Formula  System  Theory  Remark  Result
Al(N(CH3)2)(acac) adsorbed on Al/Co-terminated CoAl(110)  acac: acetylacetonate  rev-vdW-DF2  -  shortest bond from adsorbate Al to surface Co 2.30 Å; shortest bond from adsorbate Al to surface Al 2.82 Å; shortest bond from adsorbate N to surface Al 2.09 Å; longest C-C bond length within the adsorbate 1.49 Å; Al-O bond length within the adsorbate 1.84 Å; C-O bond length within the adsorbate 1.30 Å
Al(CH₃)Cl on Co(0001)  -  rev-vdW-DF2  some starts fell apart, so it may be short-lived  shortest bond from adsorbate Al to surface Co 2.44 Å; shortest bond from adsorbate Cl to surface Co 2.41 Å; Al-C bond length within the adsorbate 1.95 Å; C-H bond length within the adsorbate 1.10 Å; Al-Cl bond length within the adsorbate 2.30 Å
AlMe2Cl adsorbed on bare CoSi2(111), ending in a Si-Co-Si trilayer  coverage 0.91 per nm², intact  r2SCAN+rVV10  at best metastable, as a reacted form is lower in r2SCAN+rVV10  shortest bond from adsorbate Al to surface Co 2.56 Å; shortest bond from adsorbate Cl to surface Si 2.21 Å; largest change in Al-Cl bond length on adsorption 0.324 Å; largest change in Al-C bond length on adsorption 0.041 Å